Simulation summary

- amorphous InGaO_x (In/Ga = 1/1), O atom (bonded to 1 In and 3 Ga; 3.34 Å from the defect) at interstitial H (charge +1; as a hydroxyl; nearest metals Ga at 2.4 Å, Ga at 2.5 Å, In at 2.6 Å, In at 2.6 Å and In at 2.7 Å): LAK on r2SCAN geometries (remark: such values missed their lab check; a learned potential made the glass) ¹⁷O quadrupole coupling C_Q (eQV_zz/h) 1.49 MHz
- a-InGaZnO (In:Ga:Zn = 3:1:2), O atom (bonded to 1 Ga and 3 Zn; 2.65 Å from the defect) at an O vacancy (charge +2; the missing O was bonded to 1 In, 2 Ga and 1 Zn; nearest metals Zn at 2.2 Å, Ga at 2.3 Å, Ga at 2.4 Å, In at 2.5 Å and Zn at 3.4 Å): HSE06 on r2SCAN geometries (remark: such values missed their lab check; a learned potential made the glass) ¹⁷O quadrupole coupling C_Q (eQV_zz/h) -3.83 MHz
- amorphous InGaO_x (In/Ga = 1/5), O atom (bonded to 1 In and 2 Ga; 3.44 Å from the defect) at an O vacancy holding one H (charge -1; as H on metal; the missing O was bonded to 1 In and 2 Ga; nearest metals Ga at 1.6 Å, Ga at 2.0 Å, In at 2.2 Å, Ga at 3.3 Å and Ga at 3.3 Å): HSE06 on r2SCAN geometries (remark: such values missed their lab check; a learned potential made the glass; metals trap two of the electrons, and in HSE06 such forms are almost never as stable as charge +1) ¹⁷O quadrupole coupling C_Q (eQV_zz/h) 5.71 MHz
- a-InGaZnO (In:Ga:Zn = 1:4:1), O atom (bonded to 1 In, 2 Ga and 1 Zn; 3.55 Å from the defect) at interstitial H (charge -1; as H on metal; nearest metals Zn at 1.7 Å, Zn at 1.7 Å, Ga at 2.6 Å, Ga at 3.1 Å and In at 3.3 Å): HSE06 on r2SCAN geometries (remark: such values missed their lab check; a learned potential made the glass; usually not the lowest form at this charge) ¹⁷O quadrupole coupling C_Q (eQV_zz/h) -3.35 MHz